According to DFT (r2SCAN), hexagonal CaLaAl intermetallic (P6_3/mmc, No. 194) has an absolute value of the nuclear quadrupole coupling constant of lanthanum of 39.3 MHz, a highest La NQR frequency of 8.41 MHz, an electric field gradient V_zz at Al of -0.08 ×10²¹ V/m², an EFG asymmetry (Al) of 0.00, an absolute value of the nuclear quadrupole coupling constant of aluminum of 0.269 MHz and a highest Al NQR frequency of 0.081 MHz.
According to DFT (r2SCAN), BaCm2F8 (C2/m) has an effective hole mass along a direction 3° from the a axis of 11 m0.
According to DFT (r2SCAN), Pd4Pt5 (Immm) has a density of electronic states at ε_F of 1.86 per eV per atom.
According to DFT (r2SCAN), monoclinic Sc6InAs2Te3 (C2/m, No. 12) has a real part of the dielectric constant at a wavelength of 633 nm of 3.9 and an ε_2 at 633 nm of 9.4.
According to DFT (r2SCAN), tetragonal NaGa4 intermetallic (I4/mmm, No. 139) has a B_0 of 52 GPa.
At the hybrid DFT (HSE06) level, orthorhombic FrAuPo (Pmma, No. 51) shows a calculated minimum vertical gap between the valence and conduction bands of 1.58 eV, a calculated E_gap with SO coupling of 1.25 eV and a calculated lowest direct bandgap including spin-orbit interaction of 1.29 eV.
At the r²SCAN+U level, Cu2Mg3(AsO4)3 (C2/c) shows a net magnetization of 0.00 μ_B/atom.
According to DFT (r2SCAN), orthorhombic Sr2PdZn2 intermetallic (Amm2, No. 38) has a formation energy per atom of -0.38 eV/atom.
According to r²SCAN+rVV10 shifted to the HSE06 gap, trigonal Hg3TeS2F6 (P-3m1, No. 164) has a n(E ⊥ c) at 589 nm of 2.42 and a n_c(589 nm) of 1.94.
According to DFT (r2SCAN), Bi2SnO5 (Pnma) has an average QTAIM atomic volume of Bi of 19.6 Å^3, an average QTAIM atomic volume of Sn of 10.2 Å^3 and an average QTAIM atomic volume of O of 14.6 Å^3.
According to DFT (r2SCAN), cubic ScMgPdPt intermetallic (F-43m, No. 216) has a small-sphere absorption in water over the 400–700 nm range of 31 μm²/μm³ and a small-sphere absorption in water over the 700–1350 nm range of 4.0 μm²/μm³.
At the r²SCAN+rVV10 level, KPrSiS4 (P21) shows an electron effective mass along the b axis of 0.78 m0, an effective mass of electrons at an angle of 15° to the crystallographic a axis of 1.2 m0 and a conduction-band effective mass at 15° from the normal to the (001) plane of 3.9 m0.